Calculated properties

- rutile TiO2 with 2 Bi for Ti and 1 O vacancy in 8 formula units, lowest arrangement found, stress-free, space group Cm, the ideal rutile cell's axes a ≤ b: PBEsol (remark: not checked against measurements; undoped rutile TiO2 comes out much too soft; includes local shifts around the defects) mean polar displacement of Ti along a 0.119 Å, mean polar displacement of Ti along b 0.119 Å, mean polar displacement of Ti along c 0.102 Å
- perovskite-phase CaTiO₃ with 2 yttrium substituted for calcium and 1 calcium vacancy for every 8 formula units, lowest arrangement found, stress-free, space group Pm, pseudocubic axes a ≤ b ≤ c: r2SCAN+rVV10 (remark: not checked against measurements; the perovskite cell's tilts and polarity may come from its cation order; includes local shifts around the defects) mean polar displacement of Ti along a 0.042 Å, mean polar displacement of Ti along b 0.000 Å, mean polar displacement of Ti along c 0.087 Å
- rutile TiO2 with 2 Al for Ti and 1 O vacancy in 8 formula units, lowest arrangement found, (100) film clamped to the lattice of RuO2, space group Cm, the ideal rutile cell's axes: LDA (remark: not checked against measurements; functionals give different space groups; undoped rutile TiO2 comes out much too soft; includes local shifts around the defects) mean polar displacement of Ti along a 0.035 Å, mean polar displacement of Ti along b 0.035 Å, mean polar displacement of Ti along c 0.096 Å
- oxygen-deficient Sc-doped rutile TiO₂ (2 Ti-site Sc and 1 O vacancy in 8 f.u.), lowest arrangement found, (001) film at +2% biaxial strain, space group Imm2, the ideal rutile cell's axes a ≤ b: PBEsol (remark: not checked against measurements; undoped rutile TiO2 comes out much too soft; includes local shifts around the defects) mean polar displacement of Ti along a 0.061 Å, mean polar displacement of Ti along b 0.061 Å, mean polar displacement of Ti along c 0.000 Å, ionic polarization from formal charges 7.5 μC/cm²
- perovskite SrTiO₃ with 1 Sr replaced by La and 1 Ti by Al in a supercell of 4 formula units, lowest arrangement found, (111) film at -2% biaxial strain, space group P1, pseudocubic axes a ≤ b ≤ c: PBEsol (remark: not checked against measurements; for one orientation of the dopants; omits the quantum motion that keeps real SrTiO3 non-polar; includes local shifts around the defects) mean polar displacement of Ti along a 0.006 Å, mean polar displacement of Ti along b 0.008 Å, mean polar displacement of Ti along c 0.004 Å
- rutile TiO2 with 1 La for Ti and 1 F for O in 16 formula units, lowest arrangement found, stress-free, space group Cm, the ideal rutile cell's axes a ≤ b: PBEsol (remark: not checked against measurements; the rutile cell is partly reconstructed; the rutile cell can't hold a distortion that may lower it; undoped rutile TiO2 comes out much too soft; includes local shifts around the defects) mean polar displacement of Ti along a 0.050 Å, mean polar displacement of Ti along b 0.023 Å, mean polar displacement of Ti along c 0.000 Å
- anatase TiO₂:Si (1 Si_Ti per 8 f.u.), (101) film at -2% biaxial strain, space group Cm, the ideal anatase cell's axes: PBEsol (remark: not checked against measurements; includes local shifts around the defects) mean polar displacement of Ti along a 0.004 Å, mean polar displacement of Ti along b 0.000 Å, mean polar displacement of Ti along c 0.010 Å, ionic polarization from formal charges 1.8 μC/cm²
- oxygen-deficient Mg-doped rutile TiO₂ (1 Ti-site Mg and 1 O vacancy in 8 f.u.), lowest arrangement found, (110) film clamped to the lattice of SnO2, space group P1, the ideal rutile cell's axes a ≤ b: LDA (remark: not checked against measurements; for one orientation of the dopants; undoped rutile TiO2 comes out much too soft; includes local shifts around the defects) mean polar displacement of Ti along a 0.083 Å, mean polar displacement of Ti along b 0.093 Å, mean polar displacement of Ti along c 0.033 Å
- oxygen-deficient Al-doped rutile TiO₂ (2 Ti-site Al and 1 O vacancy in 16 f.u.), lowest arrangement found, (110) film at 0% biaxial strain, space group Fmm2, the ideal rutile cell's axes a ≤ b: r2SCAN+rVV10 (remark: not checked against measurements; functionals disagree on whether it's polar; for one orientation of the dopants; undoped rutile TiO2 comes out much too soft; includes local shifts around the defects) mean polar displacement of Ti along a 0.033 Å, mean polar displacement of Ti along b 0.033 Å, mean polar displacement of Ti along c 0.000 Å
- anatase polymorph of TiO₂ doped substitutionally with 1 Er (for Ti) and interstitially with 1 H per 8 formula units, lowest arrangement found, stress-free, space group P1, the ideal anatase cell's axes a ≤ b: PBEsol (remark: not checked against measurements; functionals disagree on whether it's polar; includes local shifts around the defects) mean polar displacement of Ti along a 0.006 Å, mean polar displacement of Ti along b 0.043 Å, mean polar displacement of Ti along c 0.034 Å
- (N, F) co-doped anatase TiO₂ (1 N_O + 1 F_O in 16 f.u.), lowest arrangement found, stress-free, space group Pmm2, the ideal anatase cell's axes a ≤ b: LDA (remark: not checked against measurements; includes local shifts around the defects) mean polar displacement of Ti along a 0.000 Å, mean polar displacement of Ti along b 0.000 Å, mean polar displacement of Ti along c 0.009 Å, ionic polarization from formal charges 1.8 μC/cm²
- perovskite-phase SrTiO₃ with 2 yttrium substituted for strontium and 1 strontium vacancy for every 4 formula units, lowest arrangement found, stress-free, space group Pm, pseudocubic axes a ≤ b ≤ c: PBEsol (remark: not checked against measurements; omits the quantum motion that keeps real SrTiO3 non-polar; includes local shifts around the defects) mean polar displacement of Ti along a 0.043 Å, mean polar displacement of Ti along b 0.146 Å, mean polar displacement of Ti along c 0.000 Å